First-principles data

[GGA-PBEsol] As2Ba2Ca2O [I4/mmm, tetragonal]: harmonic mean of the directional hole effective masses = 0.201 mₑ, shear modulus (VRH average) = 32.83 GPa, Young's modulus (Voigt–Reuss–Hill average) = 80.71 GPa, c11 = 105.5 GPa, c12 = 32.46 GPa
[HISS] Ag2GeLaSi [I4mm, tetragonal]: computed energy gap = 0.00 eV
[GFN1-xTB (tight binding)] C4Ge7Sn [P3m1, trigonal], -0.5% uniaxial deformation along [11-20]: volume = 16.4 Å³ per atom
[HSE] Be3HgS2Te2 [R3m, rhombohedral]: N(E) within ~0.2 eV of E_F = 0.156 states/eV per atom